{"formula": "MgHfPt2SbAs", "sg": "Fdd2", "xc": "PBEsol", "E_mix (ref. MgHfPt₂Sb₂ and MgHfPt₂As₂, both I-42d) [meV atom⁻¹]": 15.26}